Compound & Symmetry & Functional & Remark & Result \\
\hline
fluorite-type PtGa2 & Fm-3m & PBEsol + Boltzmann transport with electron-phonon scattering & the same calculation in r2SCAN missed its lab check & phonon-limited electrical resistivity at 295 K 11.0 μΩ·cm; electron mean free path λ at 295 K, from the ρλ product and the phonon-limited resistivity 7.38 nm \\
VRh3 & Pm-3m & PBEsol + Boltzmann transport & the same calculation in r2SCAN missed its lab check & phonon-limited electrical resistivity at 295 K 10.2 μΩ·cm; phonon-limited electrical resistivity at 373 K 13.1 μΩ·cm; phonon-limited electrical resistivity at 673 K 24.2 μΩ·cm \\
Li2CuSn & F-43m & RPBE + Boltzmann transport with electron-phonon scattering & the same calculation in r2SCAN missed its lab check & phonon-limited electrical resistivity at 295 K 8.52 μΩ·cm; electron mean free path λ at 295 K, from the ρλ product and the phonon-limited resistivity 13.6 nm \\
Cu3Au-type Ni3Sn & - & r²SCAN + Boltzmann transport with electron-phonon scattering & this method missed its lab check & phonon-limited electrical resistivity at 295 K 35.5 μΩ·cm; electron mean free path λ at 295 K, from the ρλ product and the phonon-limited resistivity 8.53 nm \\
Ni3Si & Pm-3m & PBEsol + Boltzmann transport with electron-phonon scattering & the same calculation in r2SCAN missed its lab check & phonon-limited electrical resistivity at 295 K 34.7 μΩ·cm; electron mean free path λ at 295 K, from the ρλ product and the phonon-limited resistivity 7.56 nm \\
MgNi2Sn & Fm-3m & r²SCAN + Boltzmann transport with electron-phonon scattering & this method missed its lab check & phonon-limited electrical resistivity at 295 K 8.48 μΩ·cm; electron mean free path λ at 295 K, from the ρλ product and the phonon-limited resistivity 9.68 nm \\
Nb3Au2 & I4/mmm & r²SCAN + Boltzmann transport with electron-phonon scattering & this method missed its lab check & a-axis phonon-limited resistivity at 295 K 26.2 μΩ·cm; c-axis phonon-limited resistivity at 295 K 37.8 μΩ·cm; phonon-limited ρ (295 K, from direction-averaged σ) 29.2 μΩ·cm; electron mean free path λ at 295 K, from the ρλ product and the phonon-limited resistivity 4.21 nm \\
fcc Li & - & r²SCAN + Boltzmann transport & - & phonon-limited electrical resistivity at 295 K 8.75 μΩ·cm; phonon-limited electrical resistivity at 373 K 11.3 μΩ·cm; phonon-limited electrical resistivity at 673 K 20.5 μΩ·cm \\
LiPtGa2 & Fm-3m & PBEsol + Boltzmann transport & the same calculation in r2SCAN missed its lab check & phonon-limited electrical resistivity at 295 K 9.69 μΩ·cm; phonon-limited electrical resistivity at 373 K 12.4 μΩ·cm; phonon-limited electrical resistivity at 673 K 22.9 μΩ·cm \\
Ta3Be2 & P4/mbm & r²SCAN + Boltzmann transport & this method missed its lab check; the phonons aren't converged; the mean free path is too short for Boltzmann transport to be reliable & a-axis phonon-limited resistivity at 295 K 38.0 μΩ·cm; c-axis phonon-limited resistivity at 295 K 21.6 μΩ·cm; direction-averaged phonon-limited resistivity at 295 K 30.3 μΩ·cm \\
LuRu & Pm-3m & PBEsol + Boltzmann transport with electron-phonon scattering & the same calculation in r2SCAN missed its lab check & phonon-limited electrical resistivity at 295 K 9.19 μΩ·cm; electron mean free path λ at 295 K, from the ρλ product and the phonon-limited resistivity 7.09 nm \\
rock-salt YBi & - & PBEsol + Boltzmann transport with electron-phonon scattering & the same calculation in r2SCAN missed its lab check; without dispersion, so weakly bound layers or chains may lie too far apart & phonon-limited electrical resistivity at 295 K 20.1 μΩ·cm; electron mean free path λ at 295 K, from the ρλ product and the phonon-limited resistivity 25.7 nm \\
Li2MgIn & Fm-3m & PBEsol + Boltzmann transport with electron-phonon scattering & the same calculation in r2SCAN missed its lab check & phonon-limited electrical resistivity at 295 K 8.97 μΩ·cm; electron mean free path λ at 295 K, from the ρλ product and the phonon-limited resistivity 12.6 nm \\
L10 MgIn & - & r²SCAN with spin–orbit coupling + Boltzmann transport & the same calculation in r2SCAN missed its lab check & a-axis phonon-limited resistivity at 295 K 5.29 μΩ·cm; c-axis phonon-limited resistivity at 295 K 6.36 μΩ·cm; direction-averaged phonon-limited resistivity at 295 K 5.61 μΩ·cm \\
epsilon-Ti2N & - & RPBE + Boltzmann transport & the same calculation in r2SCAN missed its lab check & a-axis phonon-limited resistivity at 295 K 38.2 μΩ·cm; c-axis phonon-limited resistivity at 295 K 14.1 μΩ·cm; direction-averaged phonon-limited resistivity at 295 K 24.3 μΩ·cm \\
CaSn3 & Pm-3m & PBEsol + Boltzmann transport with electron-phonon scattering & the same calculation in r2SCAN missed its lab check; the lattice has imaginary phonons at 295 K in one or more functionals & phonon-limited electrical resistivity at 295 K 17.9 μΩ·cm; electron mean free path λ at 295 K, from the ρλ product and the phonon-limited resistivity 11.0 nm \\